Q: What does PBE give for Hf2N6Nb3Ti (space group P3m1)?
A: The bulk modulus is 284 GPa.

Q: What does PBE+D3(BJ) give for a substitutional Sn impurity at the Ga site (SnGa) in zinc blende GaN (1 out of 16) (remark: doubtful: it includes the strain energy of another functional's geometry)?
A: The substitution energy is 2.17 eV.

Q: What does MACE-MPA-0 (machine-learned potential) give for the (001) surface of rutile CrO2 (space group P42/mnm) (4.4 Å film)?
A: The surface energy is 1.82 J/m2.

Q: What does PBE give for CuGaSeTe (space group Cc) (remark: doubtful: the gap is so narrow that the bands may be inverted)?
A: The hole mass (harmonic mean over directions) is 0.081 m_e.